First-principles data

[r2SCAN meta-GGA] La2YSbO7 [Imma]: field gradient Vzz (Y) = 10.9 ×10²¹ V/m², field gradient's asymmetry (Y) = 0.45, field gradient Vzz (Sb) = 10.9 ×10²¹ V/m², field gradient's asymmetry (Sb) = 0.33, quadrupole coupling size (Sb) = 143 MHz, highest NQR line (Sb) = 42.1 MHz
[r2SCAN meta-GGA] Hf4InAlC2 [P-6m2]: field gradient Vzz (In) = -25.8 ×10²¹ V/m², field gradient's asymmetry (In) = 0.00, quadrupole coupling size (In) = 482 MHz, highest NQR line (In) = 80.3 MHz, field gradient Vzz (Al) = -5.23 ×10²¹ V/m², field gradient's asymmetry (Al) = 0.00
[r2SCAN meta-GGA] RuRh2Pd [R-3m]: field gradient Vzz (Pd) = 2.30 ×10²¹ V/m², field gradient's asymmetry (Pd) = 0.00, quadrupole coupling size (Pd) = 36.7 MHz, highest NQR line (Pd) = 11.0 MHz
[r2SCAN meta-GGA] MgAlTiS4 [Imma]: field gradient Vzz (Mg) = 0.45 ×10²¹ V/m², field gradient's asymmetry (Mg) = 0.36, quadrupole coupling size (Mg) = 2.19 MHz, highest NQR line (Mg) = 0.640 MHz, field gradient Vzz (Al) = -0.35 ×10²¹ V/m², field gradient's asymmetry (Al) = 0.65